Formula & Space group & Case & Method & Result & measured \\
\hline
monoclinic Sr6Ge & Pm, monoclinic & - & r²SCAN & theoretical E_gap 0.00 eV & - \\
IrAsO5 & C2/m & - & r2SCAN+rVV10 & average volume per atom 13.1 Å3/atom & - \\
monoclinic InFeCa & P2/m, monoclinic & - & r²SCAN & average volume per atom 22.9 Å3/atom & - \\
orthorhombic VThO3 & Pnma, orthorhombic & - & r2SCAN+U & maximum on-site magnetic moment 2.08 μB; net magnetization 0.00 T; lowest energy among non-FM spin configurations, referenced to FM -43 meV per magnetic atom & - \\
monoclinic SnZrY2O6 & C2, monoclinic & - & r²SCAN & E_f -3.25 eV atom⁻¹ & - \\
hexagonal MoTiC2 & P63/mmc, hexagonal & - & GGA-PBEsol & K_0 324 GPa & - \\
Cd5Mn2Fe8Ga6S28 & P1 & - & r²SCAN & average volume per atom 22.4 Å3/atom & - \\
trigonal Sb2B3N3Te2S & P321, trigonal & - & HSE & theoretical E_gap 0.72 eV & - \\
TaLaON2 perovskite & Imma, orthorhombic & - & r2SCAN+rVV10 & density 9.23 g/cc; energy relative to competing phases 46 meV per atom; cohesive energy E_c 7.27 eV atom⁻¹ & - \\
monoclinic Zr2Mn2YLi3N6 & Cm, monoclinic & transition: Néel & HSE06 fit to orders, Monte Carlo & T_N from exchange constants fitted to HSE06 energies of spin configurations 424 K & - \\
tetragonal BiAlV3 & I4/mmm, tetragonal & - & r2SCAN+rVV10 & E_f -0.14 eV atom⁻¹ & - \\
rhombohedral Nb2TaFeO6F6 & R-3, rhombohedral & - & r2SCAN+U+rVV10 & E_f -3.04 eV atom⁻¹ & - \\
monoclinic Sc2MgS4 & Cm, monoclinic & - & r²SCAN & shear modulus μ 45 GPa; Young's modulus E 114 GPa & - \\
tetragonal ZrO2 & - & no spin & r2SCAN+rVV10 & E_f -3.78 eV atom⁻¹ & ZrO2 (phase not stated): formation enthalpy = -1090 kJ/mol \\
trigonal GeTeSe & P3m1, trigonal & - & r2SCAN+rVV10 & average volume per atom 25.5 Å3/atom & - \\
hexagonal Mg2LaAsS5 & P63/mmc, hexagonal & - & r2SCAN+rVV10 & total magnetic moment per atom 0.00 μ_B/atom & - \\